Q: What does PBEsol+D3(BJ) give for a P atom occupying a S lattice site (site 2 of 2) in trigonal SnSSe (space group P3m1, no. 156) (1 of 8 replaced) (remark: doubtful)?
A: The cell spin magnetic moment is 0.074 Bohr magnetons and the maximum spin magnetic moment on a single atom is 0.018 Bohr magnetons.

Q: What does r2SCAN give for an O atom occupying a F lattice site in cubic calcium fluoride (1 of 32 replaced)?
A: The cell spin magnetic moment is 1 Bohr magnetons and the maximum spin magnetic moment on a single atom is 0.842 Bohr magnetons.

Task: estimate the PBEsol result for N substituting for O (site 1 of 3) in B-Ta2O5 (space group C2/c) (5% N).
Answer: cell spin magnetic moment 1 Bohr magnetons and maximum spin magnetic moment on a single atom 0.458 Bohr magnetons

Task: estimate the PBEsol result for a Zn atom occupying a Ga lattice site (site 2 of 2) in defect chalcopyrite manganese thiogallate (doped with 25% zinc).
Answer: cell spin magnetic moment 9 Bohr magnetons and maximum spin magnetic moment on a single atom 4.190 Bohr magnetons

Task: estimate the PBE result for neutral Ni on the Te site in rhombohedral CoNi2TeO6 (space group R3, no. 146) (40-site supercell) (remark: doubtful).
Answer: cell spin magnetic moment 10 Bohr magnetons and maximum spin magnetic moment on a single atom 2.597 Bohr magnetons

Task: estimate the PBE result for a neutral Cl vacancy (site 2 of 2) in rhombohedral ordered Cs0.5Rb0.5O3Cl (space group R3m, no. 160) (30-site supercell).
Answer: cell spin magnetic moment 1.001 Bohr magnetons and maximum spin magnetic moment on a single atom 0.338 Bohr magnetons

Task: estimate the r2SCAN result for an Al atom occupying a C lattice site in bütschliite K2CaC2O6 (doped with 12.5% aluminum) (remark: doubtful: the moment doesn't fit the electron count, so bands are partly filled on this k-mesh).
Answer: cell spin magnetic moment 0.890 Bohr magnetons and maximum spin magnetic moment on a single atom 0.149 Bohr magnetons

Q: What does AM05 give for a neutral Ti vacancy (site 2 of 3) in monoclinic TiSiO4 (titanium orthosilicate) (space group P2, no. 3) (36-site supercell)?
A: The cell spin magnetic moment is 2 Bohr magnetons and the maximum spin magnetic moment on a single atom is 0.481 Bohr magnetons.